{"compound": "Pca2_1 HfO2 (101) slab in vacuum (8 cation layers)", "system": "polar axis c, at +1.5% biaxial strain, with 1 × (OH⁻ added on the positive face and H⁺ added on the negative face) per 37 Å² cell", "method": "r2SCAN+rVV10", "remark": "not checked against measurements", "avg. cation Bader charge, cation layer no. 7 from positive polar face [e]": 2.66, "avg. cation Bader charge, cation layer no. 8 from positive polar face [e]": 2.60}
{"compound": "Pca2_1 Hf0.5Zr0.5O2 (100) slab in vacuum (8 cation layers)", "system": "polar axis c, Hf and Zr in alternate planes, with 2 H2O taken up on each face per 26 Å² cell", "method": "r2SCAN+rVV10", "remark": "not checked against measurements", "avg. cation Bader charge, cation layer no. 7 from positive polar face [e]": 2.67, "avg. cation Bader charge, cation layer no. 8 from positive polar face [e]": 2.66}
{"compound": "Pca2_1 ZrO2 (111) slab in vacuum (10 cation layers)", "system": "polar axis c, bare", "method": "r2SCAN+rVV10", "remark": "not checked against measurements", "avg. cation Bader charge, cation layer no. 7 from positive polar face [e]": 2.68, "avg. cation Bader charge, cation layer no. 8 from positive polar face [e]": 2.68, "avg. cation Bader charge, cation layer no. 9 from positive polar face [e]": 2.69, "avg. cation Bader charge, cation layer no. 10 from positive polar face [e]": 2.65}